Computed values

| Compound | Symmetry | Theory | Remark | Result |
|---|---|---|---|---|
| RhTeBr | P3m1 | HSE06 | - | computed energy gap 1.43 eV |
| Li₄NCl | R-3m | r2SCAN | - | average Bader volume per Li atom 3.4 Å³; average Bader volume per N atom 28.8 Å³; average Bader volume per Cl atom 32.3 Å³ |
| Ru3Si | P4/mmm | r2SCAN | metallic, and in good metals electrons carry most of the heat | Wiedemann–Franz estimate of the electron thermal conductivity in PBEsol at 300 K 40 W/(m K); B/G 1.65; longitudinal wave velocity 7.20 km s⁻¹; shear-wave speed cs 4.17 km s⁻¹; mean sound speed 4.62 km s⁻¹; Debye temperature θD 586 K; minimal lattice thermal conductivity (k_min) 1.6 W/(m K) |
| OsCa₃N₃ | P6₃/m | r2SCAN | - | average Bader volume per Ca atom 13.7 Å³; average Bader volume per Os atom 21.8 Å³; average Bader volume per N atom 17.4 Å³ |